Calculated properties

reaction of H2O2 with AlCl2(PH2)(H2O) in water to give H2O and AlCl2(OPH2)(H2O), undissociated molecules at 1 mol/L in pure water, no explicit solvent by DLPNO-CCSD(T)/CBS//B3LYP-D4 plus ωB97M-V/SMD solvation (remark: checked against only a few measurements) -> Gibbs energy of reaction at 25 °C -414.7 kJ/mol
the aqueous reaction HOOCCOOH + Al(OH)2(NHAl(OH)2(H2O))(H2O) → Al(OH)2(OC(O)(C(O)(OH)))(H2O) + Al(OH)2(NH2)(H2O), undissociated molecules at 1 mol/L in pure water, no explicit solvent by LC-ωPBE-D3(BJ)/SMD//B3LYP-D4 (remark: checked against only a few measurements) -> Gibbs energy of reaction at 25 °C -53.4 kJ/mol
the aqueous reaction NH2OH + Ge(OH)3(GeH3) → Ge(OH)3(ONH2) + GeH4, undissociated molecules at 1 mol/L in pure water, no explicit solvent by PBE0-D3(BJ)/SMD//B3LYP-D4 (remark: checked against only a few measurements) -> Gibbs energy of reaction at 25 °C 15.9 kJ/mol
reaction of Si(NH2)2(NHSiH3)2 with H2O2 in water to give SiH3(NH2) and Si(NH2)2(OOH)(NHSiH3), undissociated molecules at 1 mol/L in pure water, no explicit solvent by DLPNO-CCSD(T)/CBS//B3LYP-D4 plus ωB97M-V/SMD solvation (remark: checked against only a few measurements) -> Gibbs energy of reaction at 25 °C -22.9 kJ/mol
the aqueous reaction HF + SiH2(OH)2 → SiHF(OH)2 + H2, undissociated molecules at 1 mol/L in pure water, no explicit solvent by ωB97M-V/C-PCM//B3LYP-D4 (remark: checked against only a few measurements) -> Gibbs energy of reaction at 25 °C -132.3 kJ/mol
reaction of HF with GeF(OH)(SiH3)2 in water to give GeF2(OH)(SiH3) and SiH4, undissociated molecules at 1 mol/L in pure water, no explicit solvent by ωB97M-V/SMD//B3LYP-D4 (remark: checked against only a few measurements; the continuum hydrates HF too weakly) -> Gibbs energy of reaction at 25 °C -68.2 kJ/mol, electronic energy of reaction -57.0 kJ/mol
reaction of SiH2F(SiH3) with HOCl in water to give HCl and SiH2F(OSiH3), undissociated molecules at 1 mol/L in pure water, no explicit solvent by ωB97M-V/SMD//B3LYP-D4 (remark: checked against only a few measurements) -> Gibbs energy of reaction at 25 °C -451.0 kJ/mol, electronic energy of reaction -458.4 kJ/mol
the aqueous reaction H3PO4 + Sn(OH)3(OSnF3) → SnF3(OP(O)(OH)2) + Sn(OH)4, undissociated molecules at 1 mol/L in pure water, no explicit solvent by ωB97M-V/C-PCM//B3LYP-D4 (remark: checked against only a few measurements) -> Gibbs energy of reaction at 25 °C 13.1 kJ/mol
H3PO4(aq) + Ti(OH)3(OSiF3)(aq) → SiF3(OP(O)(OH)2)(aq) + Ti(OH)4(aq), undissociated molecules at 1 mol/L in pure water, no explicit solvent by ωB97M-V/SMD//B3LYP-D4 (remark: checked against only a few measurements) -> Gibbs energy of reaction at 25 °C 41.4 kJ/mol, electronic energy of reaction 45.3 kJ/mol
reaction of HCl with Hf(OH)3(NH2) in water to give NH3 and HfCl(OH)3, undissociated molecules at 1 mol/L in pure water, no explicit solvent by ωB97M-V/SMD//B3LYP-D4 (remark: checked against only a few measurements) -> Gibbs energy of reaction at 25 °C -112.6 kJ/mol, electronic energy of reaction -122.6 kJ/mol
reaction of H2O2 with Ge(OH)3(NHGeF3) in water to give GeF3(OOH) and Ge(OH)3(NH2), undissociated molecules at 1 mol/L in pure water, no explicit solvent by ωB97M-V/SMD//B3LYP-D4 (remark: checked against only a few measurements) -> Gibbs energy of reaction at 25 °C 29.6 kJ/mol, electronic energy of reaction 33.6 kJ/mol
the aqueous reaction S(O)2(OH)(OOH) + SiH(OH)(SiH3)2 → H2SO4 + SiH(OH)(SiH3)(OSiH3), undissociated molecules at 1 mol/L in pure water, no explicit solvent by r2SCAN-D4/SMD//B3LYP-D4 (remark: checked against only a few measurements) -> Gibbs energy of reaction at 25 °C -528.9 kJ/mol
reaction of H2O with Si(OH)2(CH2OH)(OSiH3) in water to give Si(OH)3(CH2OH) and SiH3(OH), undissociated molecules at 1 mol/L in pure water, no explicit solvent by ωB97M-V/C-PCM//B3LYP-D4 (remark: checked against only a few measurements) -> Gibbs energy of reaction at 25 °C 6.9 kJ/mol
aqueous reaction HOOCCOOH + Mo(O)2(OH)(OMo(O)2(OH)) → Mo(O)2(OH)(OC(O)(C(O)(OH))) + Mo(O)2(OH)2, undissociated molecules at 1 mol/L in pure water, no explicit solvent by DLPNO-CCSD(T)/CBS//B3LYP-D4 plus ωB97M-V/SMD solvation (remark: checked against only a few measurements) -> Gibbs energy of reaction at 25 °C 34.2 kJ/mol
the aqueous reaction NH2OH + GeH(SiH3)3 → Ge(ONH2)(SiH3)3 + H2, undissociated molecules at 1 mol/L in pure water, no explicit solvent by ωB97M-V/C-PCM//B3LYP-D4 (remark: checked against only a few measurements) -> Gibbs energy of reaction at 25 °C 18.2 kJ/mol
aqueous exchange reaction with reactants H3PO4 + SnF3(OSi(OH)3) and products SnF3(OP(O)(OH)2) + Si(OH)4, undissociated molecules at 1 mol/L in pure water, no explicit solvent by ωB97M-V/C-PCM//B3LYP-D4 (remark: checked against only a few measurements) -> Gibbs energy of reaction at 25 °C 13.0 kJ/mol
H2O + Si(OH)3(Si(GeH3)3) → Si(OH)4 + SiH(GeH3)3 (in water), undissociated molecules at 1 mol/L in pure water, no explicit solvent by LC-ωPBE-D3(BJ)/SMD//B3LYP-D4 (remark: checked against only a few measurements) -> Gibbs energy of reaction at 25 °C -98.8 kJ/mol
reaction of S(O)2(OH)(OOH) with Si2H6 in water to give H2SO4 and SiH2(OH)(SiH3), undissociated molecules at 1 mol/L in pure water, no explicit solvent by r2SCAN-D4/SMD//B3LYP-D4 (remark: checked against only a few measurements) -> Gibbs energy of reaction at 25 °C -415.6 kJ/mol
the aqueous reaction H2O2 + H16GeO2Si9 (SMILES O[Si]1(O)[SiH]2[SiH2][SiH]3[SiH2][SiH]([SiH2]2)[SiH2][GeH]1[SiH2]3) → H2O + H16GeO3Si9 (SMILES O[Si]1(O)[O][GeH]2[SiH2][SiH]3[SiH2][SiH]([SiH2][SiH]1[SiH2]3)[SiH2]2), undissociated molecules at 1 mol/L in pure water, no explicit solvent by ωB97M-V/SMD//B3LYP-D4 (remark: checked against only a few measurements) -> Gibbs energy of reaction at 25 °C -446.6 kJ/mol, electronic energy of reaction -463.1 kJ/mol
NH3 + Hf(OH)3(OHf(OH)3) → Hf(OH)3(NH2) + Hf(OH)4 (in water), undissociated molecules at 1 mol/L in pure water, no explicit solvent by PBE0-D3(BJ)/SMD//B3LYP-D4 (remark: checked against only a few measurements) -> Gibbs energy of reaction at 25 °C 75.1 kJ/mol
reaction of HF with Ge(OH)(OGeH3)3 in water to give GeH3(OH) and GeF(OH)(OGeH3)2, undissociated molecules at 1 mol/L in pure water, no explicit solvent by ωB97M-V/SMD//B3LYP-D4 (remark: checked against only a few measurements; the continuum hydrates HF too weakly) -> Gibbs energy of reaction at 25 °C -26.8 kJ/mol, electronic energy of reaction -14.8 kJ/mol
reaction of HF with GeH(OH)(SiH3)2 in water to give H2O and GeHF(SiH3)2, undissociated molecules at 1 mol/L in pure water, no explicit solvent by ωB97M-V/SMD//B3LYP-D4 (remark: checked against only a few measurements; the continuum hydrates HF too weakly) -> Gibbs energy of reaction at 25 °C -32.4 kJ/mol, electronic energy of reaction -40.1 kJ/mol
aqueous reaction H2O2 + H4O4Si2 (SMILES O[Si]1(O)O[SiH2]O1) → Si(OH)2(OOH)(OSiH2OH), undissociated molecules at 1 mol/L in pure water, no explicit solvent by ωB97M-V/C-PCM//B3LYP-D4 (remark: checked against only a few measurements) -> Gibbs energy of reaction at 25 °C -60.3 kJ/mol
aqueous reaction S(O)2(OH)(OOH) + H16Si10 (SMILES [SiH2]1[SiH]2[SiH2][SiH]3[SiH2][SiH]1[SiH2][SiH]([SiH2]2)[SiH2]3) → H2SO4 + H16OSi10 (SMILES O[SiH]1[SiH]2[SiH2][SiH]3[SiH2][SiH]([SiH2]2)[SiH2][SiH]1[SiH2]3), undissociated molecules at 1 mol/L in pure water, no explicit solvent by ωB97M-V/SMD//B3LYP-D4 (remark: checked against only a few measurements) -> Gibbs energy of reaction at 25 °C -423.8 kJ/mol, electronic energy of reaction -431.1 kJ/mol
reaction of S(O)2(OH)(OOH) with SiH2(OH)(AsH2) in water to give H2SO4 and SiH2(OH)(OAsH2), undissociated molecules at 1 mol/L in pure water, no explicit solvent by DLPNO-CCSD(T)/CBS//B3LYP-D4 plus ωB97M-V/SMD solvation (remark: checked against only a few measurements) -> Gibbs energy of reaction at 25 °C -412.5 kJ/mol
reaction of H2O with SiF2(OH)(GeH3) in water to give SiF2(OH)2 and GeH4, undissociated molecules at 1 mol/L in pure water, no explicit solvent by PBE0-D3(BJ)/SMD//B3LYP-D4 (remark: checked against only a few measurements) -> Gibbs energy of reaction at 25 °C -95.1 kJ/mol
reaction of H2O with SiF3(SiH2OH) in water to give SiH3(OH) and SiF3(OH), undissociated molecules at 1 mol/L in pure water, no explicit solvent by ωB97M-V/C-PCM//B3LYP-D4 (remark: checked against only a few measurements) -> Gibbs energy of reaction at 25 °C -134.2 kJ/mol
reaction of SiF2(NHSiH3)2 with H2O2 in water to give SiH3(NH2) and SiF2(OOH)(NHSiH3), undissociated molecules at 1 mol/L in pure water, no explicit solvent by ωB97M-V/SMD//B3LYP-D4 (remark: checked against only a few measurements) -> Gibbs energy of reaction at 25 °C -0.6 kJ/mol, electronic energy of reaction 5.6 kJ/mol
the aqueous reaction NH2OH + SiF(OH)2(CH2SiH3) → SiH3(CH3) + SiF(OH)2(ONH2), undissociated molecules at 1 mol/L in pure water, no explicit solvent by ωB97M-V/SMD//B3LYP-D4 (remark: checked against only a few measurements) -> Gibbs energy of reaction at 25 °C -75.2 kJ/mol, electronic energy of reaction -74.7 kJ/mol
reaction of HCl with Sn(OH)3(OSnF3) in water to give SnF3Cl and Sn(OH)4, undissociated molecules at 1 mol/L in pure water, no explicit solvent by ωB97M-V/SMD//B3LYP-D4 (remark: checked against only a few measurements) -> Gibbs energy of reaction at 25 °C -48.9 kJ/mol, electronic energy of reaction -42.2 kJ/mol
the aqueous reaction HF + Si(OH)(GeH3)3 → SiF(GeH3)3 + H2O, undissociated molecules at 1 mol/L in pure water, no explicit solvent by ωB97M-V/C-PCM//B3LYP-D4 (remark: checked against only a few measurements) -> Gibbs energy of reaction at 25 °C -26.6 kJ/mol
aqueous reaction B(NH2)2(NHB(OH)(NH2)) + H3PO4 → B(NH2)3 + P(O)(OH)2(OB(OH)(NH2)), undissociated molecules at 1 mol/L in pure water, no explicit solvent by DLPNO-CCSD(T)/CBS//B3LYP-D4 plus ωB97M-V/SMD solvation (remark: checked against only a few measurements) -> Gibbs energy of reaction at 25 °C -26.2 kJ/mol